| compound | system | functional | remark | initial-state Se 3d core-level binding-energy shift relative to the perfect crystal, averaged over 4 atoms 2.9 Å from the defect center [eV] | initial-state Zn 2p core-level binding-energy shift relative to the perfect crystal, averaged over 11 atoms 4.1 Å from the defect center [eV] | initial-state Se 3d core-level binding-energy shift relative to the perfect crystal, averaged over 4 atoms 4.7 Å from the defect center [eV] |
|---|---|---|---|---|---|---|
| zinc selenide | Pb atom occupying a Zn lattice site, q = 0 | DFT (r2SCAN) | such values missed their lab check, which had only other elements | -0.28 | 0.01 | 0.04 |